DFT results

ZrO2 (polar orthorhombic, No. 29) doped with Mg and Mo on 6.25% and 6.25% of the cation sites respectively, stress-free, one quasi-random Zr28Mg2Mo2O64 cell, single domain, axis 1 the long one and 3 along the polarization as counted from fluorite; r²SCAN (remark: not checked against measurements); piezoelectric constant d33 -3.2 pm/V; piezoelectric constant d31 -12.7 pm/V; piezoelectric constant d32 -3.4 pm/V; piezoelectric constant d15 -7.7 pm/V; piezoelectric constant d24 9.2 pm/V; piezoelectric constant d33,f of a clamped film (along c) -6.30 pm/V
Hf0.5Zr0.5O2 (polar orthorhombic, No. 29) doped with Y and P on 6.25% and 6.25% of the cation sites respectively, stress-free, one quasi-random Hf14Zr14Y2P2O64 cell, single domain, axis 1 the long one and 3 along the polarization as counted from fluorite; r²SCAN (remark: not checked against measurements; functionals disagree widely); piezoelectric constant d33 1.1 pm/V; piezoelectric constant d33,f of a clamped film (along c) -2.07 pm/V
HfO2 (polar orthorhombic, No. 29) doped with La and W on 6.25% and 3.12% of the cation sites respectively, stress-free, one quasi-random Hf29La2WO64 cell, single domain, axis 1 the long one and 3 along the polarization as counted from fluorite; HSE06 (remark: not checked against measurements); piezoelectric constant d33 -2.0 pm/V; piezoelectric constant d31 -8.5 pm/V; piezoelectric constant d32 -1.3 pm/V; piezoelectric constant d15 -5.6 pm/V; piezoelectric constant d24 4.7 pm/V; piezoelectric constant d33,f of a clamped film (along c) -4.26 pm/V
polar orthorhombic (Pca21) HfO2 with Ho on 12.5% of the cation sites and compensating vacancies on 3.12% of the O sites, stress-free, one quasi-random Hf28Ho4O62 cell, single domain, axis 1 the long one and 3 along the polarization as counted from fluorite; LDA (remark: not checked against measurements); piezoelectric constant d33 -1.8 pm/V; piezoelectric constant d31 3.3 pm/V; piezoelectric constant d32 -3.2 pm/V; piezoelectric constant d15 5.4 pm/V; piezoelectric constant d24 10.6 pm/V; piezoelectric constant d33,f of a clamped film (along c) -1.84 pm/V
Na/Sc co-substituted wurtzite ZnO with cation-site fractions of 8.33% Na and 8.33% Sc, stress-free, one quasi-random Zn40Na4Sc4O48 cell, single domain; PBEsol (remark: the same calculation in r2SCAN+rVV10 missed its lab check); piezoelectric constant d33 17.4 pm/V; piezoelectric constant d31 -7.8 pm/V; piezoelectric constant d15 -12.4 pm/V; piezoelectric constant d33,f of a clamped film (along c) 8.11 pm/V
HfO2 (polar orthorhombic, No. 29) doped with Ca and Ta on 6.25% and 12.5% of the cation sites respectively, stress-free, one quasi-random Hf26Ta4Ca2O64 cell, single domain, axis 1 the long one and 3 along the polarization as counted from fluorite; r²SCAN+rVV10 (remark: not checked against measurements; the atoms moved further after the cell was relaxed, which leaves some stress); piezoelectric constant d33 -2.6 pm/V; piezoelectric constant d31 -3.3 pm/V; piezoelectric constant d32 -1.8 pm/V; piezoelectric constant d15 -1.9 pm/V; piezoelectric constant d24 8.3 pm/V; piezoelectric constant d33,f of a clamped film (along c) -4.18 pm/V
wurtzite GaN with Be on 12.5% of the cation sites and Ge on 12.5% of the cation sites, stress-free, one quasi-random Ga36Be6Ge6N48 cell, single domain; r²SCAN (remark: the same calculation in r2SCAN+rVV10 missed its lab check); piezoelectric constant d33 1.9 pm/V; piezoelectric constant d31 -1.0 pm/V; piezoelectric constant d15 -2.2 pm/V; piezoelectric constant d33,f of a clamped film (along c) 1.40 pm/V
polar orthorhombic (Pca21) Hf0.5Zr0.5O2 with La on 9.38% of the cation sites and V on 9.38% of the cation sites, stress-free, one quasi-random Hf13Zr13La3V3O64 cell, single domain, axis 1 the long one and 3 along the polarization as counted from fluorite; PBEsol (remark: not checked against measurements; the polar phase is strongly distorted; uncertain, as one strain is very soft; functionals disagree widely); piezoelectric constant d33 -16.9 pm/V
zirconium-doped wurtzite ZnO (2.08% of the cation sites) with 2.08% compensating cation vacancies, stress-free, one quasi-random Zn46ZrO48 cell, single domain; HSE06 (remark: the same calculation in r2SCAN+rVV10 missed its lab check); piezoelectric constant d33 11.1 pm/V; piezoelectric constant d31 -5.2 pm/V; piezoelectric constant d15 -9.4 pm/V; piezoelectric constant d33,f of a clamped film (along c) 5.93 pm/V